Calculations on an ordered monolayer of the carboxylic acid C12H24O2 (R-COOH → RCOO* + H*, R = undecyl, H* on a surface anion) on clean rutile SnO2(110) (areal density 3.11 nm⁻², 2-molecule supercell) with BEEF-vdW on rev-vdW-DF2 geometries (remark: this kind of calculation missed its lab check; sensitive to the slab's thickness; such changes were mostly too negative) yield a WF shift vs. uncoated substrate (flat-band vacuum-level step) of -1.67 eV.
With BEEF-vdW on rev-vdW-DF2 geometries, we obtain for an ordered monolayer of the phosphonic acid C18H39O3P (R-PO(OH)2 → RPO3H* + H*, R = octadecyl, H* on a surface anion) on bare La2O3(0001) in its hexagonal polymorph (areal density 3.74 nm⁻², 2-molecule supercell) (remark: this kind of calculation missed its lab check; such changes were mostly too negative; protons moved, so the layer isn't quite the equation's product; includes a rearrangement of the surface) a WF shift vs. uncoated substrate (flat-band vacuum-level step) of 0.35 eV.
With optB88-vdW on rev-vdW-DF2 geometries, we obtain for an ordered monolayer of the carboxylic acid C12H24O3 (R-COOH → RCOO* + ½ H2, R = 11-hydroxyundecyl) on (0001) face of bare cobalt (areal density 4.76 nm⁻², 1-molecule supercell) (remark: this kind of calculation missed its lab check; such changes were mostly too negative; noisy by about 0.05 eV) a ΔΦ of -2.15 eV.
Calculations on an ordered monolayer of the carboxylic acid C12H24O3 (R-COOH → RCOO* + H*, R = 11-hydroxyundecyl, H* on a surface anion) on bare GaN(10-10) (2.43 molecules per nm², 2 per cell) with optB88-vdW on rev-vdW-DF2 geometries (remark: this kind of calculation missed its lab check; such changes were mostly too negative) yield a WF shift vs. uncoated substrate (flat-band vacuum-level step) of -1.39 eV.
Calculations on an ordered monolayer of the phosphonic acid C12H24F3O3P (R-PO(OH)2 → RPO3H* + ½ H2, R = 12,12,12-trifluorododecyl) on (111) face of bare aluminum (areal density 4.15 nm⁻², 2-molecule supercell) with r2SCAN+rVV10 on rev-vdW-DF2 geometries (remark: this kind of calculation missed its lab check; such changes were mostly too negative; a thicker slab binds a little more weakly) yield a ΔΦ of -0.39 eV.
Calculations on an ordered monolayer of the sulfonic acid C6H6O3S (R-SO3H → RSO3* + ½ H2, R = phenyl) on bare Ta(110) (4.35 molecules per nm², 2 per cell) with r2SCAN+rVV10 on rev-vdW-DF2 geometries (remark: this kind of calculation missed its lab check; such changes were mostly too negative; its size may be too small, as electrons may leak into the layer) yield a ΔΦ of -3.36 eV.
Calculations on an ordered monolayer of the sulfonic acid C12H26O3S (R-SO3H → RSO3* + ½ H2, R = dodecyl) on bare Ni(111) (4.81 molecules per nm², 1 per cell) with rev-vdW-DF2 (remark: this kind of calculation missed its lab check; such changes were mostly too negative) yield a ΔΦ of -0.51 eV.
With optB88-vdW on rev-vdW-DF2 geometries, we obtain for an ordered monolayer of the sulfonic acid C18H38O3S (R-SO3H → RSO3* + H*, R = octadecyl, H* on a surface anion) on adsorbate-free AlN(10-10) (areal density 3.24 nm⁻², 1-molecule supercell) (remark: this kind of calculation missed its lab check; such changes were mostly too negative) a WF shift vs. uncoated substrate (flat-band vacuum-level step) of -0.74 eV.
Calculations on an ordered monolayer of the thiol C12H23F3S (R-SH → RS* + ½ H2, R = 12,12,12-trifluorododecyl) on bare Ir(111) (3.14 molecules per nm², 1 per cell) with r2SCAN+rVV10 on rev-vdW-DF2 geometries (remark: this kind of calculation missed its lab check; such changes were mostly too negative) yield a ΔΦ of -0.64 eV.
With rev-vdW-DF2, we obtain for an ordered monolayer of the phosphonic acid C8H19O3P (R-PO(OH)2 → RPO3H* + ½ H2, R = octyl) on (111) face of bare palladium (areal density 5.09 nm⁻², 1-molecule supercell) (remark: this kind of calculation missed its lab check; r2SCAN+rVV10's magnetism here may be an artefact; such changes were mostly too negative) a ΔΦ of -1.66 eV.
Calculations on an ordered monolayer of the sulfonic acid C12H26O3S (R-SO3H → RSO3* + H*, R = dodecyl, H* on a surface anion) on bare Ga2O3(010) in its β phase (areal density 2.91 nm⁻², 2-molecule supercell) with r2SCAN+rVV10 on rev-vdW-DF2 geometries (remark: this kind of calculation missed its lab check; such changes were mostly too negative) yield a WF shift vs. uncoated substrate (flat-band vacuum-level step) of -0.44 eV.
Calculations on an ordered monolayer of C6H6O (R-OH → RO* + H*, R = phenyl, H* on a surface anion) on bare anatase TiO2(101) slab (areal density 3.45 nm⁻², 2-molecule supercell) with optB88-vdW on rev-vdW-DF2 geometries (remark: this kind of calculation missed its lab check; such changes were mostly too negative) yield a WF shift vs. uncoated substrate (flat-band vacuum-level step) of -1.17 eV.